At the r²SCAN level, the tetragonal MnCo4Al5 (130) surface in P4/m shows a surface energy of 2.0 J/m².
According to r²SCAN, the (311) surface of CaYAl in P63/mmc (remark: perhaps lowered by a distortion) has a surface energy of 1.0 J/m².
At the r²SCAN level, the (01-12) surface of BiSc3(BO3)4 in R32 shows a surface energy of 1.1 J/m².
According to r²SCAN, the trigonal ReSiP (20-21) surface in P3m1 (remark: may be polar) has a surface energy of 1.9 J/m².